Simulation summary

| Crystal | Space group | Case | Functional | Result | expt. |
|---|---|---|---|---|---|
| orthorhombic SrTa₂O₆ | Pnma | - | hybrid DFT (HSE06) | calculated minimum direct energy gap 4.86 eV | band gap 4.4 eV (orthorhombic) |
| tetragonal CaNiPN | P4/nmm | - | DFT (r2SCAN) | cell volume per atom 13.4 Å³/atom | - |
| orthorhombic Hf₂ON₂ | Ibca | - | DFT (r2SCAN) | magnetic moment per atom 0.00 μB per atom | - |
| orthorhombic HgCd₂ | Fmm2 | - | r2SCAN+rVV10 | crystal density 10.61 g/cc; crystal binding energy relative to isolated atoms 1.12 eV/atom; electronic DOS g(EF) 0.294 per eV per atom | - |
| Be2SbN3 | Cmc21 | - | hybrid DFT (HSE06) | calculated minimum direct energy gap 3.27 eV; crystal density 5.26 g/cc; energy relative to competing phases 232 meV/atom | - |
| tetragonal BaTi₂P₂O | P4/mmm | - | DFT (r2SCAN) | largest atomic magnetic moment 0.46 Bohr magnetons; saturation magnetic polarisation Js 0.00 T; absolute value of the spin polarization at EF 0.0 %; min(E_non-FM) − EFM -25 meV per magnetic atom | - |
| Cs2Rb2MoO5 | C2 | gap: HSE06 | the Bethe-Salpeter equation (on r2SCAN's bands, from HSE06's gap) | E_opt (lowest bright exciton, band gap from HSE06) 2.43 eV | - |
| orthorhombic Sr₂BeO₃ | Cmce | - | DFT (r2SCAN) | ε∞ (r2SCAN) 3.45 | - |
| hexagonal LiCl | P6₃/mmc | - | DFT (r2SCAN) | attenuation length at a wavelength of 30.4 nm from time-dependent DFT 425.5 nm; attenuation length at a wavelength of 58.4 nm from time-dependent DFT 13.2 nm; TDDFT reflectance at 30.4 nm 0.19 %; TDDFT reflectance at 58.4 nm 6.7 %; optical penetration depth at 30.4 nm divided by that at 58.4 nm 32.2 | - |
| monoclinic ordered Ba₀.₇₅Sr₀.₂₅Sn₀.₇₅Si₀.₂₅ | C2/m | - | DFT (r2SCAN) | magnetic moment per atom 0.00 μB per atom | - |
| Cu2GeS3 | C2221 | no spin | hybrid DFT (HSE06) | formation energy from the elements -0.43 eV/atom | Cu2GeS3 (Cc): formation enthalpy -226 kJ/mol (298 K, EMF) |
| trigonal NaGeAsTe₃ | P3m1 | - | r2SCAN+rVV10 | lowest Γ-point optical vibrational wavenumber 49 cm⁻¹; wavenumber of the highest vibrational mode at the Brillouin zone center with TO–LO splitting 195 cm⁻¹ | - |
| orthorhombic LaSn₂ | Cmmm | - | DFT-PBEsol | clean-limit coherence length 731 nm; product λ⟨ω²⟩ of EPC constant and mean square phonon frequency 61 meV²; London magnetic penetration depth of the defect-free crystal 55 nm; logarithmically averaged phonon energy ħω_log 8.5 meV | - |
| triclinic Re₃Se₄Cl | P1̄ | - | r2SCAN+rVV10 | hole effective mass in the heaviest direction 1.92 m0; vertical energy spacing from the valence band edge to the next band below 0.14 eV; minimum interband spacing to the next-higher band over near-edge electron states 0.35 eV; minimum energy spacing between the highest and second-highest valence bands near the band edge 0.03 eV; average effective mass of the heavier carrier 1.81 m0 | - |
| monoclinic BiSbAsF₉ | C2 | - | DFT (r2SCAN) | crystal density 5.01 g/cc; energy relative to competing phases 33 meV/atom; crystal binding energy relative to isolated atoms 3.72 eV/atom | - |
| cubic Fe₂BeSi | Fm3̄m | - | DFT-PBE | magnetic moment per atom 0.28 μB per atom | - |
| LiInSe2 | R-3m | - | DFT (r2SCAN) | hot-electron energy loss rate due to polar optical phonons 2.609 eV/ps; hot-electron polar optical phonon emission time 8.7 fs; effective mass m* of hot electrons 0.411 m0; energy relaxation rate of a hot hole from polar optical phonon (POP) scattering 4.473 eV/ps; hot-hole polar optical phonon emission time 5.1 fs; hot-hole effective mass 0.866 m0 | - |
| cubic SrHg | Pm3̄m | - | DFT (r2SCAN) | crystal density 7.66 g/cc; energy relative to competing phases -72 meV/atom; crystal binding energy relative to isolated atoms 1.71 eV/atom; electronic DOS g(EF) 0.62 per eV per atom | - |
| orthorhombic TaOsGe | Pnma | - | DFT (r2SCAN) | formation energy from the elements -0.23 eV/atom | - |
| cubic PtZnSn | F4̄3m | wavelength: 633, thickness: 10 | PBE, from the optical spectrum | conduction-electron plasma energy 7.64 eV | - |
| cubic NaBiS₂ | Fd3̄m | - | DFT (r2SCAN) | electron DOS mass 1.73 m0; minimum directional electron effective mass 0.36 m0; electron effective mass in the heaviest direction 0.36 m0; CB to CB+1 separation ΔE at the CBM k-point 0.86 eV; density of states effective mass of holes mdh 11.67 m0; lowest hole effective mass in any crystal direction 1.80 m0 | - |
| trigonal YCd₂InS₄ | P3̄m1 | - | a calculation of effective masses (r2SCAN on HSE06's structure, without spin-orbit coupling) | averaged hole mass from the r2SCAN meta-GGA 1.08 m0; electron DOS mass 0.22 m0; minimum directional electron effective mass 0.20 m0; electron effective mass in the heaviest direction 0.32 m0; CB to CB+1 separation ΔE at the CBM k-point 1.55 eV; density of states effective mass of holes mdh 4.09 m0 | - |
| tetragonal Sc₃BN | I4mm | - | anisotropic Eliashberg theory in PBEsol | superconducting transition temperature from anisotropic Eliashberg theory 9.7 K | - |
| tetragonal Ta₄MoC₅ | I4/m | - | DFT (r2SCAN) | crystal density 13.31 g/cc; energy relative to competing phases 57 meV/atom; crystal binding energy relative to isolated atoms 8.08 eV/atom; electronic DOS g(EF) 0.32 per eV per atom | - |